Calculated properties

- the product complex of the gas-phase reaction Hf(CH3O)(MeCp)2(CH3) + Si(NH2)4 → Hf(CH3O)(MeCp)(CH3)(NH2) + Si(NH2)3(cyclo[C(CH3)CHCHCHCH]), singlet; second reactant: a molecular model of an amino group; surface modeled: silicon nitride: ωB97X-D3(BJ) distance between the Si and C atoms that become bonded in the reaction 2.03 Å, Mayer bond order of the Si–C bond formed in the reaction 0.78
- the transition state of the gas-phase insertion SiCl(CH3)3 + SiHCl → CH3SiHClSiCl(CH3)CH3, singlet path: ωB97X-D3(BJ) interatomic distance R(Si-C) of the cleaving bond 2.18 Å, MBO(Si–C) for the breaking bond 0.55, forming Si–Si bond length 2.33 Å, forming Si···Si Mayer bond order 0.83, interatomic distance R(Si-C) of the incipient bond 2.14 Å, Mayer bond order of the forming Si-C bond 0.64